Task: estimate the HSE06 on r2SCAN geometries result for Ta-doped Zn2SnO4 (P4122), 12.5% Ta_Zn, 3.1×10²¹ cm⁻³ (periodic array of neutral dopants, site beside 6 O, at the undoped r2SCAN lattice, site symmetry 1, no spin-orbit coupling) (remark: not checked against measurements).
Answer: computed centroid of the lowest minority-spin in-gap impurity band above the VBM 0.21 eV, computed minimum energy of the lowest spin-minority impurity band in the band gap, measured from the valence band maximum 0.08 eV, computed top of the lowest minority-spin impurity-derived gap band above Ev 0.30 eV, degree of occupation of the lowest minority-spin impurity band in the forbidden gap 100 %, tantalum share of the lowest minority-spin impurity-derived band in the band gap 1 % and percentage of the lowest-energy minority-spin dopant-induced gap band residing on atoms next to tantalum 15 %

Q: What does TASK on r2SCAN+rVV10 geometries give for HfS2 (P-3m1) with As on 1.04% of the S sites (3.1×10²⁰ cm⁻³) (bulk layered crystal, periodic array of neutral dopants, at the undoped r2SCAN+rVV10 lattice, no spin-orbit coupling) (remark: not checked against measurements)?
A: The computed centroid of the lowest minority-spin in-gap impurity band above the VBM is 0.15 eV, the computed minimum energy of the lowest spin-minority impurity band in the band gap, measured from the valence band maximum is 0.06 eV, the computed top of the lowest minority-spin impurity-derived gap band above Ev is 0.30 eV, the degree of occupation of the lowest minority-spin impurity band in the forbidden gap is 100 %, the arsenic share of the lowest minority-spin impurity-derived band in the band gap is 30 % and the percentage of the lowest-energy minority-spin dopant-induced gap band residing on atoms next to arsenic is 18 %.